DFT results

[PET-OMat-S (machine-learned potential)] tetragonal Pd7AlGe2 (No. 139): B0 = 148 GPa
[MACE-MPA-0+D3(BJ) (machine-learned potential)] trigonal boron sulfide (B2S3) (No. 152): B0 = 30 GPa
[PET-OMat-S (machine-learned potential)] trigonal LaLiCu2Ni2 (No. 164): B0 = 77 GPa
[r²SCAN] WMn2AlB4 (Pmmm), on the lattice of CrMn2AlB4: B0 = 360 GPa